surface reaction C$_2$H$_2$* → CHC* + H* on the Si-terminated MnP-type RhSi(011) surface (axes b < a < c) | r2SCAN+rVV10//rev-vdW-DF2 (remark: not checked against measurements) | ΔE of reaction with adsorbates at infinite separation 0.68 eV
clean Ru(0001) surface, reaction HfCpCl3 → C5H4Cl3Hf* + H* (by C-H scission; HfCpCl3 = trichloro(cyclopentadienyl)hafnium), lateral cell area: 1.01 nm² | r2SCAN+rVV10 (remark: not checked against measurements) | ΔE$_{rxn}$ (separated reactants → adsorbed products, surface annealed) -3.08 eV
NiAl(110) with a terrace F coverage of 1.1 nm⁻², etch step *NiF + *F → NiF2(g) (the Ni is an adatom, and takes F from the terrace), lateral cell area of 0.92 nm² | RPBE//r2SCAN+rVV10 (remark: not checked against measurements) | reaction energy excluding product desorption 0.12 eV | E(adsorbed product, lowest form found) − E(reactant state) -0.07 eV
the reaction CoCp(CO)* → Co(Cp)* + CO* on Al/Co-terminated CoAl(110) | rev-vdW-DF2 (remark: this method puts whole depositions too far uphill) | ΔE of reaction with adsorbates at infinite separation -0.31 eV
the reaction AlH(CH3)2I* → AlH(CH3)2* + I* on Al-terminated γ-TiAl(110) | optB88-vdW//rev-vdW-DF2 (remark: this method puts whole depositions too far uphill; an adsorbate has partly split) | ΔE of reaction with adsorbates at infinite separation -0.07 eV
the reaction Rh(acac)2* + O* → Rh(CH3C(O)CHC(CH2)O)(acac)* + OH* on Rh(111), acac: acetylacetonate | optB88-vdW//rev-vdW-DF2 (remark: this method puts whole depositions too far uphill) | ΔE of reaction with adsorbates at infinite separation -0.10 eV
splitting of surface-bound MoOCl$_4$ into adsorbed MoOCl$_3$ and one chlorine adatom on the silicon-terminated (112) face of tetragonal MoSi$_2$ precovered with 12.1 oxygen atoms per square nanometer, simulation cell of 1.24 nm² in the surface plane | optB88-vdW//rev-vdW-DF2 (remark: this method puts whole depositions too far uphill; the surface itself rearranges; an adsorbed state may be short-lived; it may split as it lands; the layer has a lower arrangement that the search missed; may include a further rebuilding of the surface; the products may have a lower form, or attract) | ΔE of reaction with adsorbates at infinite separation 0.45 eV
splitting of Ni(PF$_3$)$_2$* into Ni(PF$_3$)* + PF$_3$* on the mixed nickel/silicon-terminated NiSi(111) surface | optB88-vdW//rev-vdW-DF2 (remark: this method puts whole depositions too far uphill) | ΔE of reaction with adsorbates at infinite separation -0.41 eV